Simulation summary

Task: estimate the r²SCAN+U result for BaFe2Nb2(PO4)6 (space group R3).
Answer: G 50.2 GPa, Young's modulus E 117 GPa, Poisson coefficient 0.17, density ρ 3.49 g/cc, inverse volume compressibility 54.7 GPa and universal anisotropy factor AU 0.72